compound & system & functional & remark & Gibbs energy of activation at 25 °C taken as the largest increase from the reactants or any preceding minimum on or off the reaction path [kJ/mol] & common logarithm of the transition-state theory (TST) rate per bond per second in 1 molar etchant at 25 °C \\
\hline
aqueous-phase scission of the scandium–nitrogen bond in Sc(OH)$_{2}$(H$_{2}$O)-NHSc(OH)$_{2}$(H$_{2}$O) (a molecular model for ScN) by H$_{3}$PO$_{4}$ & 3 additional explicit H₂O, etchant at 1 mol L⁻¹, path starting with binding of the new group at the metal center & LC-ωPBE-D3(BJ)/SMD//B3LYP-D4 & this method missed its lab check; the metal has fewer neighbors than in many solids, so may react far more easily than its film; the metal may hold too few waters; ωB97M-V's barriers on metals are below measured ones; forms with a further bridge, which can be much lower, were left out & 67.1 & 1.0 \\